First-principles data

r²SCAN+SOC gives HgCd$_{2}$Sn$_{2}$Te$_{5}$ (Imm2) (remark: doubtful: it includes the strain energy of another functional's geometry) a heat of formation of -0.28 eV per atom.
r2SCAN predicts that zinc hexafluorozirconate (R-3) has a heat of formation of -3.48 eV per atom.
MS-B86bl predicts that Mg$_{3}$Cd (Pm-3m) has a heat of formation of -0.08 eV per atom. In experiments on Mg3Cd (P63/mmc), the formation enthalpy is -22.6 kJ/mol, or -0.0586 eV/atom (298 K).
r²SCAN-L predicts that MgSc$_{3}$C (Pm-3m) has a heat of formation of -0.41 eV per atom.
PBEsol gives Ge$_{6}$STe$_{5}$ (P-3m1) a heat of formation of -0.10 eV per atom.
MS-PBEl gives KGaPo$_{2}$ (I4/mcm) (remark: doubtful: it includes the strain energy of another functional's geometry) a heat of formation of -0.48 eV per atom.
PBEsol predicts that 2H-NbSe2 (P63/mmc) (remark: doubtful: it includes the strain energy of another functional's geometry) has a heat of formation of -0.85 eV per atom.
HSE06 gives InAl$_{2}$Ga$_{4}$P$_{4}$Sb$_{3}$ (Cm) a heat of formation of -0.37 eV per atom.
LDA predicts that Ge4SnC3 (P3m1) (remark: doubtful: it includes the strain energy of another functional's geometry) has a heat of formation of 0.70 eV per atom.
SOGGA predicts that CoNi$_{2}$CuAl$_{4}$ (Pmmm) has a heat of formation of -0.54 eV per atom.
r2SCAN predicts that Mg$_{4}$Sn$_{3}$GeN$_{8}$ (P1) (remark: doubtful: two programs disagree under PBEsol) has a heat of formation of -0.55 eV per atom.
r²SCAN+D3(BJ)-ATM predicts that LiZnBO$_{3}$ (P-1) (remark: doubtful: it includes the strain energy of another functional's geometry) has a heat of formation of -2.27 eV per atom.
r2SCAN gives Pd$_{2}$AlGaTe$_{8}$ (P-1) a heat of formation of -0.28 eV per atom.
HSE06 gives CSi$_{3}$Ge$_{4}$ (P3m1) (remark: doubtful: it includes the strain energy of another functional's geometry) a heat of formation of 0.31 eV per atom.
PBEsol predicts that YHf$_{2}$ (R-3m) has a heat of formation of 0.12 eV per atom.
MS2 predicts that Cs$_{2}$TlIrCl$_{6}$ (Fm-3m) (remark: doubtful: it includes the strain energy of another functional's geometry) has a heat of formation of -1.31 eV per atom.
LDA gives LaAg2GeSi (I4mm) a heat of formation of -0.52 eV per atom.
BLYP gives ZrNb$_{3}$O$_{6}$ (R-3) (remark: doubtful: it includes the strain energy of another functional's geometry) a heat of formation of -2.76 eV per atom.
r2SCAN predicts that AlGeTe2 (R-3m) has a heat of formation of -0.11 eV per atom.
SOGGA predicts that Sn$_{2}$GeSi (P-4m2) has a heat of formation of 0.09 eV per atom.
LDA gives Sc$_{2}$GeSi$_{2}$ (P4/mbm) a heat of formation of -0.68 eV per atom.
PET-MAD-S 1.6+D3(BJ) (machine-learned potential) gives ScGa$_{2}$AlN$_{4}$ (I-4) a heat of formation of -1.21 eV per atom.
rVV10 predicts that gallium dibromide (C2/m) has a heat of formation of -0.98 eV per atom.
SCAN gives NbMo2Al (Ama2) (remark: doubtful: it includes the strain energy of another functional's geometry) a heat of formation of -0.27 eV per atom.
PBEsol gives Ba$_{4}$SbTe$_{2}$I (I4/mmm) a heat of formation of -1.64 eV per atom.
MACE-MPA-0 (machine-learned potential) gives Mg$_{3}$Zn$_{2}$O$_{5}$ (C2/m) a heat of formation of -2.28 eV per atom.
LDA predicts that HgZn$_{4}$Se$_{3}$Te$_{2}$ (Imm2) has a heat of formation of -0.47 eV per atom.
MS1 predicts that C$_{5}$Ge$_{2}$Si$_{3}$ (R3m) (remark: doubtful: it includes the strain energy of another functional's geometry) has a heat of formation of 0.62 eV per atom.
r2SCAN gives Zr$_{4}$O (Pm-3m) a heat of formation of -1.20 eV per atom.
optB86b-vdW predicts that Ba$_{3}$CoO$_{6}$ (C2/m) (remark: doubtful: it includes the strain energy of another functional's geometry) has a heat of formation of -2.10 eV per atom.
PBEsol gives HfTiNiW3 (R3m) a heat of formation of -0.04 eV per atom.
optB88-vdW gives BaSn$_{2}$F$_{6}$ (Immm) a heat of formation of -3.04 eV per atom.